Computed values

(110) cubic IrScLiSb surface (F-43m), t$_{film}$ = 6.8 Å | DFT-PBEsol | surface energy 1.26 J/m²
(10-10) hexagonal Pd$_2$PtY$_3$Mg$_3$ surface (P-62m), t$_{film}$ = 6.3 Å | PET-OMat-S (machine-learned potential) | surface energy 1.03 J/m²
(11-20) rhombohedral BiSn$_2$Zn surface (R3m), t$_{film}$ = 6.5 Å | DFT-HSE06 (remark: doubtful: it includes the strain energy of another functional's geometry) | surface energy 0.31 J/m²
Co2B (I4/mcm), (100) surface, 9.8 Å film | CHGNet 0.3.0 (machine-learned potential) | surface energy 2.13 J/m²
(110) tetragonal PdRuSc$_2$ surface (P4/mmm), t$_{film}$ = 4.6 Å | DFT-r2SCAN | surface energy 1.69 J/m²
(110) cubic CoCaLiH$_6$ surface (F-43m), t$_{film}$ = 7.1 Å | MACE-MPA-0+D3(BJ) (machine-learned potential) | surface energy 0.88 J/m²
(100) tetragonal Al$_2$MgGeN$_4$ surface (I-42m), t$_{film}$ = 4.5 Å | DFT-PBEsol | surface energy 3.48 J/m²
orthorhombic BeSiN2 (Pna21), (010) surface, 8.6 Å film | DFT-r2SCAN | surface energy 2.61 J/m²
(110) tetragonal Y$_5$Te surface (P4/mmm), t$_{film}$ = 8.0 Å | DFT-PBEsol | surface energy 0.93 J/m²
(100) β-Cu$_4$Ti surface, t$_{film}$ = 8.9 Å | PET-MAD-S 1.6 (machine-learned potential) | surface energy 1.95 J/m²
(11-20) rhombohedral Ga$_4$BAs$_4$Sb surface (R3m), t$_{film}$ = 3.9 Å | BEEF-vdW (remark: doubtful: it includes the strain energy of another functional's geometry) | surface energy 0.31 J/m²
(001) orthorhombic Sb$_2$O$_3$ surface (Pccn), t$_{film}$ = 8.1 Å | MACE-MPA-0 (machine-learned potential) | surface energy 0.62 J/m²
(10-10) hexagonal CuSc$_3$Mg$_3$Ge$_2$ surface (P-62m), t$_{film}$ = 18.1 Å | DFT-r2SCAN | surface energy 1.31 J/m²
Ga2Al3PAs4 (R3m), (11-20) surface, 8.0 Å film | r2SCAN+rVV10 | surface energy 0.94 J/m²
(11-20) hexagonal TlBaSb surface (P6$_3$mc), t$_{film}$ = 9.7 Å | DFT-r2SCAN | surface energy 0.44 J/m²
(110) cubic PtSrRa$_2$O$_6$ surface (Fm-3m), t$_{film}$ = 6.1 Å | mBEEF (remark: doubtful: it includes the strain energy of another functional's geometry) | surface energy 0.88 J/m²
(100) orthorhombic In$_3$SbTe$_2$ surface (Immm), t$_{film}$ = 4.3 Å | r2SCAN+SOC (remark: doubtful: it includes the strain energy of another functional's geometry) | surface energy 0.31 J/m²
(010) monoclinic TiY$_5$N$_6$ surface (C2/m), t$_{film}$ = 5.0 Å | DFT-HSE06 (remark: doubtful: it includes the strain energy of another functional's geometry) | surface energy 2.39 J/m²
(100) orthorhombic Bi$_5$Ba surface (Immm), t$_{film}$ = 10.1 Å | SCAN+rVV10 (remark: doubtful: it includes the strain energy of another functional's geometry) | surface energy 0.49 J/m²
(010) monoclinic Ge$_3$Se$_4$ surface (C2/m), t$_{film}$ = 5.6 Å | DFT-PBEsol | surface energy 0.48 J/m²
(0001) trigonal Co$_2$Fe$_7$ surface (P-3m1), t$_{film}$ = 21.8 Å | DFT-PBEsol | surface energy 3.28 J/m²
(010) orthorhombic IrY$_2$Si surface (Amm2), t$_{film}$ = 4.1 Å | PET-OMat-S (machine-learned potential) | surface energy 1.10 J/m²
HfZr2Cu (P4/mmm), (110) surface, 8.9 Å film | MACE-MPA-0 (machine-learned potential) | surface energy 1.57 J/m²
(110) cubic CuNiTe surface (F-43m), t$_{film}$ = 10.2 Å | DFT (LDA) (remark: doubtful: it includes the strain energy of another functional's geometry) | surface energy 0.95 J/m²
TaPd3 (P21/m), (100) surface, 9.5 Å film | PET-MAD-S 1.6 (machine-learned potential) | surface energy 1.93 J/m²
(10-11) rhombohedral Al$_2$La$_2$Se surface (R-3m), t$_{film}$ = 14.9 Å | r2SCAN+D4 (remark: doubtful: it includes the strain energy of another functional's geometry) | surface energy 1.27 J/m²
(110) orthorhombic In$_3$NP$_2$ surface (Cmc2$_1$), t$_{film}$ = 3.8 Å | MACE-MPA-0 (machine-learned potential) | surface energy 0.45 J/m²
(010) monoclinic Ag$_4$La$_5$ surface (C2/m), t$_{film}$ = 6.0 Å | DFT-HSE06 (remark: doubtful: it includes the strain energy of another functional's geometry) | surface energy 0.75 J/m²
CuPSe (Pnma), (001) surface, 8.0 Å film | DFT-r2SCAN | surface energy 1.10 J/m²
(001) orthorhombic In$_2$IrSr surface (Cmcm), t$_{film}$ = 12.1 Å | r2SCAN+SOC (remark: doubtful: it includes the strain energy of another functional's geometry) | surface energy 0.94 J/m²
(110) tetragonal PtZr$_2$Mg surface (P4mm), t$_{film}$ = 11.7 Å | r2SCAN+SOC (remark: doubtful: it includes the strain energy of another functional's geometry) | surface energy 1.54 J/m²
(11-20) rhombohedral Sr$_2$AsCl surface (R-3m), t$_{film}$ = 4.5 Å | PET-OMat-S (machine-learned potential) | surface energy 0.51 J/m²